compound	case	functional	remark	isotropic ¹¹⁵In hyperfine coupling [MHz]	principal ¹¹⁵In hyperfine value (smallest in size) [MHz]	principal ¹¹⁵In hyperfine value (middle in size) [MHz]	principal ¹¹⁵In hyperfine value (largest in size) [MHz]
amorphous In-Ga-O with In:Ga = 1:2	In atom (neighbours O at 2.09, 2.17, 2.17, 2.19 and 2.26 Å; nearest metal Ga at 3.04 Å; 2.43 Å from the defect) at an O vacancy (charge +1; the missing O was bonded to 2 In and 1 Ga; nearest metals Ga at 1.9 Å, In at 2.1 Å, In at 2.4 Å, Ga at 3.0 Å and Ga at 3.4 Å)	HSE06 on r2SCAN geometries	not checked against measurements; a learned potential made the glass; this method's Ga and In couplings were 30 to 70% too small in two measured radicals; the isotropic part lacks core polarization; this form is never the stable one in HSE06	53.5	51.2	52.1	57.3
amorphous InGaZnO_x (In/Ga/Zn molar ratio 1/3/2)	In atom (neighbours O at 2.04, 2.16, 2.18, 2.21, 2.21 and 2.30 Å; nearest metal Ga at 2.98 Å; 4.09 Å from the defect) at interstitial H (charge 0; as H on metal; nearest metals Zn at 1.6 Å, Ga at 2.5 Å, Zn at 2.8 Å, Ga at 3.0 Å and In at 3.2 Å)	r2SCAN	a learned potential made the glass; the structure isn't a minimum in HSE06; this method's Ga and In couplings were 30 to 70% too small in two measured radicals; the isotropic part lacks core polarization; this form is never the stable one in HSE06	-23.5	-19.8	-25.2	-25.6
amorphous InGaZnO_x (In/Ga/Zn molar ratio 1/1/2)	In atom (neighbours O at 2.09, 2.12, 2.14, 2.16 and 2.37 Å; nearest metal Ga at 3.08 Å; 4.77 Å from the defect) at an O vacancy holding one H (charge 0; as H on metal; the missing O was bonded to 1 In and 2 Zn; nearest metals In at 1.6 Å, Zn at 2.2 Å, Zn at 2.4 Å, Zn at 3.1 Å and Ga at 3.4 Å)	r2SCAN	not checked against measurements; a learned potential made the glass; it may ionize in a larger cell; this method's Ga and In couplings were 30 to 70% too small in two measured radicals; the isotropic part lacks core polarization; this form is never the stable one in HSE06	316	311	312	325
amorphous InGaZnO_x (In/Ga/Zn molar ratio 1/2/1)	In atom (neighbours O at 2.07, 2.11, 2.13, 2.16 and 2.20 Å; nearest metal Zn at 2.97 Å; 4.69 Å from the defect) at an O vacancy (charge +1; the missing O was bonded to 2 Ga and 1 Zn; nearest metals Zn at 1.8 Å, Ga at 1.8 Å, Ga at 2.9 Å, Ga at 3.2 Å and Ga at 3.2 Å)	LAK on r2SCAN geometries	not checked against measurements; a learned potential made the glass; the isotropic part lacks core polarization; this form is never the stable one in HSE06	48.6	45.3	45.7	54.8
a-InGaZnO$_4$ obtained at a quenching rate of 3 K ps⁻¹	In atom (neighbours O at 2.05, 2.12, 2.18, 2.19 and 2.22 Å; nearest metal Zn at 3.06 Å; 4.6 Å from the defect) at an O vacancy holding one H (charge 0; as H on metal; the missing O was bonded to 3 In; nearest metals In at 2.1 Å, In at 2.1 Å, In at 2.2 Å, Zn at 2.9 Å and Ga at 3.5 Å)	LAK on r2SCAN geometries	not checked against measurements; a learned potential made the glass; it may ionize in a larger cell; the isotropic part lacks core polarization; this form is never the stable one in HSE06	145	141	142	154
amorphous InGaZnO_x (In/Ga/Zn molar ratio 5/1/6)	In atom (neighbours O at 2.05, 2.13, 2.18, 2.20 and 2.27 Å; H at 2.09 Å; nearest metal Zn at 3.02 Å; 2.09 Å from the defect) at interstitial H (charge 0; as H on metal; nearest metals Zn at 1.8 Å, Zn at 1.9 Å, In at 2.1 Å, Zn at 2.1 Å and In at 3.2 Å)	HSE06 on r2SCAN geometries	a learned potential made the glass; the structure isn't a minimum in HSE06; this method's Ga and In couplings were 30 to 70% too small in two measured radicals; the isotropic part lacks core polarization; this form is never the stable one in HSE06	-125	-106	-132	-138
amorphous InGaZnO_x (In/Ga/Zn molar ratio 10/1/1)	In atom (neighbours O at 2.11, 2.13, 2.14, 2.19 and 2.27 Å; nearest metal In at 3.12 Å; 5.43 Å from the defect) at an O vacancy holding one H (charge 0; as H on metal; the missing O was bonded to 4 In; nearest metals In at 1.9 Å, In at 2.3 Å, Zn at 2.6 Å, In at 2.8 Å and In at 2.9 Å)	r2SCAN	not checked against measurements; a learned potential made the glass; it may ionize in a larger cell; this method's Ga and In couplings were 30 to 70% too small in two measured radicals; the isotropic part lacks core polarization; this form is never the stable one in HSE06	88.2	87.5	88.1	89.0
amorphous In-Zn-O with In:Zn = 2:1	In atom (neighbours O at 2.13, 2.13, 2.17, 2.21, 2.23 and 2.45 Å; nearest metal In at 3.13 Å; 2.57 Å from the defect) at interstitial H (charge 0; as H on metal; nearest metals Zn at 1.8 Å, Zn at 1.9 Å, Zn at 2.4 Å, In at 2.6 Å and In at 2.9 Å)	LAK on r2SCAN geometries	a learned potential made the glass; the structure isn't a minimum in HSE06; the isotropic part lacks core polarization; this form is never the stable one in HSE06	-45.8	-43.0	-46.1	-48.3
amorphous form of In$_2$O$_3$	In atom (neighbours O at 2.08, 2.13, 2.16, 2.20 and 2.23 Å; nearest metal In at 3.08 Å; 4.96 Å from the defect) at an O vacancy holding one H (charge 0; as H on metal; the missing O was bonded to 3 In; nearest metals In at 2.1 Å, In at 2.5 Å, In at 2.5 Å, In at 3.3 Å and In at 3.6 Å)	LAK on r2SCAN geometries	not checked against measurements; a learned potential made the glass; it may ionize in a larger cell; the isotropic part lacks core polarization; this form is never the stable one in HSE06	86.0	82.0	83.0	92.0
amorphous InGaZnO_x (In/Ga/Zn molar ratio 3/1/1)	In atom (neighbours O at 2.14, 2.16, 2.18 and 2.22 Å; nearest metal Zn at 2.96 Å; 2.17 Å from the defect) at an O vacancy (charge +1; the missing O was bonded to 4 In; nearest metals In at 2.1 Å, In at 2.2 Å, In at 2.5 Å, In at 2.6 Å and In at 3.6 Å)	HSE06 on r2SCAN geometries	not checked against measurements; a learned potential made the glass; the structure isn't a minimum in HSE06; this method's Ga and In couplings were 30 to 70% too small in two measured radicals; the isotropic part lacks core polarization; this form is never the stable one in HSE06	1619	1571	1572	1715
amorphous In-Zn-O with In:Zn = 1:3	In atom (neighbours O at 2.07, 2.11, 2.11, 2.14 and 2.44 Å; nearest metal Zn at 2.93 Å; 4.7 Å from the defect) at an O vacancy (charge +1; the missing O was bonded to 2 In and 1 Zn; nearest metals Zn at 1.8 Å, In at 2.2 Å, In at 2.3 Å, Zn at 3.2 Å and Zn at 3.3 Å)	HSE06 on r2SCAN geometries	not checked against measurements; a learned potential made the glass; it may ionize in a larger cell; this method's Ga and In couplings were 30 to 70% too small in two measured radicals; the isotropic part lacks core polarization; this form is never the stable one in HSE06	186	182	182	195
amorphous InGaZnO_x (In/Ga/Zn molar ratio 1/1/4)	In atom (neighbours O at 2.03, 2.06, 2.10 and 2.13 Å; nearest metal Zn at 3.08 Å; 2.5 Å from the defect) at an O vacancy (charge +1; the missing O was bonded to 1 In, 1 Ga and 2 Zn; nearest metals Ga at 1.8 Å, Zn at 2.0 Å, In at 2.5 Å, Zn at 2.6 Å and Ga at 3.2 Å)	LAK on r2SCAN geometries	not checked against measurements; a learned potential made the glass; the isotropic part lacks core polarization; this form is never the stable one in HSE06	34.9	31.3	31.6	41.8
amorphous In-Ga-O with In:Ga = 2:1	In atom (neighbours O at 2.00, 2.07, 2.12, 2.15, 2.34 and 2.45 Å; nearest metal In at 2.96 Å; 5.21 Å from the defect) at an O vacancy (charge +1; the missing O was bonded to 2 In and 1 Ga; nearest metals Ga at 1.8 Å, In at 2.2 Å, In at 2.6 Å, In at 3.2 Å and In at 3.4 Å)	r2SCAN	not checked against measurements; a learned potential made the glass; it may ionize in a larger cell; this method's Ga and In couplings were 30 to 70% too small in two measured radicals; the isotropic part lacks core polarization; this form is never the stable one in HSE06	113	110	111	119
amorphous In-Zn-O with In:Zn = 1:2	In atom (neighbours O at 2.08, 2.09, 2.11, 2.17 and 2.20 Å; nearest metal Zn at 3.05 Å; 4.82 Å from the defect) at an O vacancy (charge +1; the missing O was bonded to 2 In and 2 Zn; nearest metals In at 2.0 Å, Zn at 2.3 Å, Zn at 2.5 Å, In at 2.7 Å and Zn at 3.2 Å)	LAK on r2SCAN geometries	not checked against measurements; a learned potential made the glass; it may ionize in a larger cell; the isotropic part lacks core polarization; this form is never the stable one in HSE06	38.2	36.9	37.1	40.6
amorphous InGaZnO_x (In/Ga/Zn molar ratio 4/2/3)	In atom (neighbours O at 2.08, 2.13, 2.15, 2.24 and 2.26 Å; nearest metal Zn at 3.05 Å; 5.62 Å from the defect) at an O vacancy (charge +1; the missing O was bonded to 2 In and 2 Zn; nearest metals In at 2.0 Å, Zn at 2.2 Å, Zn at 2.6 Å, In at 3.2 Å and In at 3.5 Å)	HSE06 on r2SCAN geometries	not checked against measurements; a learned potential made the glass; it may ionize in a larger cell; this method's Ga and In couplings were 30 to 70% too small in two measured radicals; the isotropic part lacks core polarization; this form is never the stable one in HSE06	413	401	402	437
amorphous In-Ga-Zn oxide (In:Ga:Zn = 1:3:6)	In atom (neighbours O at 2.17, 2.17, 2.19, 2.21, 2.21 and 2.25 Å; nearest metal Zn at 2.96 Å; 7.25 Å from the defect) at an O vacancy (charge +1; the missing O was bonded to 2 Ga and 1 Zn; nearest metals Ga at 1.8 Å, Zn at 2.2 Å, Ga at 2.3 Å, Zn at 3.1 Å and Ga at 3.1 Å)	HSE06 on r2SCAN geometries	not checked against measurements; a learned potential made the glass; it may ionize in a larger cell; this method's Ga and In couplings were 30 to 70% too small in two measured radicals; the isotropic part lacks core polarization; this form is never the stable one in HSE06	24.9	24.8	24.9	25.0
amorphous InGaZnO_x (In/Ga/Zn molar ratio 4/1/1)	In atom (neighbours O at 2.11, 2.14, 2.16, 2.20, 2.22 and 2.40 Å; nearest metal In at 3.16 Å; 2.77 Å from the defect) at interstitial H (charge 0; as H on metal; nearest metals Zn at 1.7 Å, In at 2.7 Å, In at 2.7 Å, In at 2.8 Å and In at 3.0 Å)	r2SCAN	a learned potential made the glass; this method's Ga and In couplings were 30 to 70% too small in two measured radicals; the isotropic part lacks core polarization; this form is never the stable one in HSE06	-53.7	-53.1	-53.6	-54.3
amorphous In-Ga oxide (In:Ga = 3:1)	In atom (neighbours O at 2.04, 2.14, 2.22 and 2.23 Å; nearest metal Ga at 3.17 Å; 1.97 Å from the defect) with the most spin in its sphere at an O vacancy (charge +1; the missing O was bonded to 4 In; nearest metals In at 2.0 Å, In at 2.3 Å, In at 2.6 Å, In at 3.4 Å and In at 3.9 Å)	HSE06 on r2SCAN geometries	not checked against measurements; a learned potential made the glass; it may ionize in a larger cell; this method's Ga and In couplings were 30 to 70% too small in two measured radicals; the isotropic part lacks core polarization; this form is never the stable one in HSE06	2165	2095	2097	2301
amorphous In-Zn-O with In:Zn = 1:1	In atom (neighbours O at 2.05, 2.07, 2.09 and 2.13 Å; nearest metal In at 3.11 Å; 2.18 Å from the defect) at an O vacancy (charge +1; the missing O was bonded to 3 In; nearest metals In at 2.2 Å, In at 2.2 Å, In at 2.4 Å, Zn at 3.2 Å and Zn at 3.4 Å)	r2SCAN	not checked against measurements; a learned potential made the glass; it may ionize in a larger cell; this method's Ga and In couplings were 30 to 70% too small in two measured radicals; the isotropic part lacks core polarization; this form is never the stable one in HSE06	1152	1113	1120	1223
amorphous In-Ga-Zn oxide (In:Ga:Zn = 1:4:1)	In atom (neighbours O at 2.06, 2.11, 2.14, 2.19, 2.23 and 2.49 Å; nearest metal Ga at 3.07 Å; 3.96 Å from the defect) at an O vacancy (charge +1; the missing O was bonded to 2 Ga; nearest metals Ga at 1.9 Å, Ga at 2.4 Å, Zn at 2.7 Å, Ga at 2.9 Å and Zn at 3.0 Å)	HSE06 on r2SCAN geometries	not checked against measurements; a learned potential made the glass; this method's Ga and In couplings were 30 to 70% too small in two measured radicals; the isotropic part lacks core polarization; this form is never the stable one in HSE06	80.9	79.7	79.8	83.3
amorphous In-Ga oxide (In:Ga = 1:1)	In atom (neighbours O at 2.05, 2.08, 2.14, 2.15 and 2.44 Å; nearest metal In at 3.19 Å; 3.5 Å from the defect) at an O vacancy (charge +1; the missing O was bonded to 1 In and 2 Ga; nearest metals Ga at 1.7 Å, Ga at 2.0 Å, In at 2.3 Å, In at 3.5 Å and In at 3.5 Å)	r2SCAN	not checked against measurements; a learned potential made the glass; this method's Ga and In couplings were 30 to 70% too small in two measured radicals; the isotropic part lacks core polarization; this form is never the stable one in HSE06	73.4	71.3	71.8	77.0
amorphous InGaZnO_x (In/Ga/Zn molar ratio 3/2/1)	In atom (neighbours O at 2.13, 2.17, 2.23, 2.25, 2.27 and 2.29 Å; nearest metal Ga at 3.16 Å; 5.07 Å from the defect) at an O vacancy (charge +1; the missing O was bonded to 1 In, 2 Ga and 1 Zn; nearest metals In at 2.0 Å, Ga at 2.0 Å, Zn at 2.5 Å, Ga at 2.5 Å and Ga at 3.5 Å)	HSE06 on r2SCAN geometries	not checked against measurements; a learned potential made the glass; this method's Ga and In couplings were 30 to 70% too small in two measured radicals; the isotropic part lacks core polarization; this form is never the stable one in HSE06	30.5	29.4	29.7	32.5
amorphous In-Ga-O with In:Ga = 1:5	In atom (neighbours O at 2.08, 2.12, 2.14, 2.23 and 2.25 Å; nearest metal Ga at 3.09 Å; 5.1 Å from the defect) at an O vacancy (charge +1; the missing O was bonded to 3 Ga; nearest metals Ga at 1.8 Å, Ga at 2.2 Å, Ga at 2.2 Å, Ga at 2.7 Å and Ga at 3.4 Å)	LAK on r2SCAN geometries	not checked against measurements; a learned potential made the glass; the isotropic part lacks core polarization; this form is never the stable one in HSE06	64.5	63.0	63.3	67.1
amorphous In-Ga-Zn oxide (In:Ga:Zn = 3:1:2)	In atom (neighbours O at 2.14, 2.14, 2.18, 2.23, 2.34 and 2.35 Å; nearest metal In at 3.13 Å; 4.42 Å from the defect) at an O vacancy (charge +1; the missing O was bonded to 3 In; nearest metals In at 2.0 Å, In at 2.0 Å, In at 2.2 Å, Ga at 3.5 Å and Zn at 3.7 Å)	HSE06 on r2SCAN geometries	not checked against measurements; a learned potential made the glass; this method's Ga and In couplings were 30 to 70% too small in two measured radicals; the isotropic part lacks core polarization; this form is never the stable one in HSE06	127	124	124	134
amorphous In-Ga-Zn oxide (In:Ga:Zn = 2:1:2)	In atom (neighbours O at 2.12, 2.16, 2.18, 2.19, 2.20 and 2.24 Å; nearest metal In at 3.14 Å; 5.31 Å from the defect) at an O vacancy (charge +1; the missing O was bonded to 1 In and 3 Zn; nearest metals In at 2.2 Å, Zn at 2.2 Å, Zn at 2.3 Å, Zn at 2.5 Å and Zn at 3.7 Å)	r2SCAN	not checked against measurements; a learned potential made the glass; it may ionize in a larger cell; this method's Ga and In couplings were 30 to 70% too small in two measured radicals; the isotropic part lacks core polarization; this form is never the stable one in HSE06	105	105	105	106
amorphous InGaZnO_x (In/Ga/Zn molar ratio 2/1/3)	In atom (neighbours O at 2.03, 2.17, 2.20 and 2.27 Å; nearest metal Zn at 2.78 Å; 1.98 Å from the defect) with the most spin in its sphere at an O vacancy (charge +1; the missing O was bonded to 1 In and 2 Zn; nearest metals Zn at 1.6 Å, In at 2.0 Å, Zn at 2.5 Å, Zn at 3.3 Å and Zn at 3.4 Å)	r2SCAN	not checked against measurements; a learned potential made the glass; the structure isn't a minimum in HSE06; it may ionize in a larger cell; this method's Ga and In couplings were 30 to 70% too small in two measured radicals; the isotropic part lacks core polarization; this form is never the stable one in HSE06	2243	2181	2189	2359
amorphous In-Zn-O with In:Zn = 1:5	In atom (neighbours O at 2.13, 2.15, 2.18, 2.18, 2.22 and 2.24 Å; nearest metal Zn at 2.97 Å; 2.58 Å from the defect) at interstitial H (charge 0; as H on metal; nearest metals Zn at 1.7 Å, Zn at 2.2 Å, Zn at 2.6 Å, In at 2.6 Å and Zn at 2.6 Å)	LAK on r2SCAN geometries	a learned potential made the glass; the isotropic part lacks core polarization; this form is never the stable one in HSE06	-61.4	-58.6	-61.7	-63.8